amorphous SiO2 with 4.1 OH per nm², band of the O-H stretch of hydrogen-bonded OH bonded to Si (the higher in wavenumber of 2 such; 2 modes per cell) at the reacting site after the step O-SiHCl2* + H2O → O-SiHCl(OH)* + HCl (earlier: SiHCl3 binds at O-H and loses Cl as HCl), 1.5 nm² cell | r2SCAN+rVV10 (remark: not checked against measurements; one small patch, and a learned potential made the glass; the product may have lower forms) | IR intensity per cell from the dynamic dipole normal to the surface: 78 km/mol
clean Si(111)-2×2 with adatoms, band of the bend of SiH bonded to four Si (2 modes per cell) at the reacting site after the step SiH4(g) → SiH3* + H* (at an adatom and the nearest rest atom (bare Si and bare Si)), supercell cross-section 1.5 nm² | r2SCAN+rVV10 (remark: not checked against measurements; this method's intensities are noisy on Si and Ge, and weak ones by twofold or more; the product may have lower forms) | IR intensity per cell from the dynamic dipole normal to the surface: 0.0 km/mol